Simulation summary

With r2SCAN+rVV10, we obtain for C10H6B2N4F4 (C2/m, No. 12) an average net Bader charge per C atom of 0.18 e and an average net Bader charge per H atom of 0.16 e.

With r2SCAN + spin-orbit coupling, we obtain for V2O3F (Cmcm, No. 63) a magnetocrystalline anisotropy coefficient of 0.076 MJ/m³ and an E_MAE of 0.015 meV per magnetic atom.

Calculations on SrPdZnGa2 (I-4m2, No. 119) with r2SCAN yield a modulus of elasticity in shear of 17.1 GPa, a Young modulus of 47.5 GPa, a Poisson's ratio σ of 0.38 and an A_U of 1.9.

Calculations on K2Fe2Br7 (P-1, No. 2) with HSE06 yield a highest Fe on-site moment magnitude within atom-centered spheres of 3.92 μ_B and a highest Br on-site moment magnitude within atom-centered spheres of 0.15 μ_B.